Computed values

Within PBEsol, HfZrNb2O8 (Amm2) (-2% biaxial strain in the (001) plane) (remark: doubtful: the average over energy may be far from the value at the Fermi level itself, and can even change the other way) is found to have a DOS within ~0.4 eV of EF of 0.575 states/eV per atom.

Ag9InSbBi (P3m1) was studied in PBEsol, where its DOS within ~0.4 eV of EF equals 0.310 states/eV per atom.

Within PBEsol, Na2PF (P3) (uniaxial strain ∥ [0001]: +0.75%) is found to have a DOS within ~0.4 eV of EF of 0.389 states/eV per atom, a strain energy per atom of 0.067 meV atom⁻¹ and a uniaxial stress (+ tensile, − compressive) of 0.317 GPa.

Within PBEsol, Ni3IrSi8 (Cmmm) is found to have a DOS within ~0.4 eV of EF of 0.254 states/eV per atom.

Within r²SCAN+D3(BJ), MoW2TaS8 (Pmm2) is found to have a DOS within ~0.4 eV of EF of 0.200 states/eV per atom.

VTi2HfO8 (Cmmm) was studied in PBE (remark: doubtful), where its DOS within ~0.4 eV of EF equals 0.266 states/eV per atom and its DOS spin polarization near EF equals 96.82 %.

Ti2NbVO8 (C2/m) (at 3 GPa) was studied in PBE, where its DOS within ~0.4 eV of EF equals 0.360 states/eV per atom, its DOS spin polarization near EF equals 74.26 % and its largest single-site spin moment (m_max) equals 1.536 μB.

RuCr2Pd (P4/mmm) was studied in PBEsol, where its DOS within ~0.4 eV of EF equals 1.376 states/eV per atom and its largest single-site spin moment (m_max) equals 2.431 μB.

CuMg2 (P6222) (uniaxial strain ∥ [1-100]: -2%) was studied in r2SCAN, where its DOS within ~0.4 eV of EF equals 0.307 states/eV per atom, its strain energy per atom equals 1.986 meV atom⁻¹ and its uniaxial stress (+ tensile, − compressive) equals -1.605 GPa.

PtW3S2Se6 (P3m1) was studied in r²SCAN+rVV10, where its DOS within ~0.4 eV of EF equals 0.218 states/eV per atom.

Within PBE, NaEuZn2 (P4/mmm) (at 1 GPa) is found to have a DOS within ~0.4 eV of EF of 1.096 states/eV per atom and a largest single-site spin moment (m_max) of 6.565 μB.

W3VGe2Si6 (Cm) was studied in WC, where its DOS within ~0.4 eV of EF equals 0.263 states/eV per atom.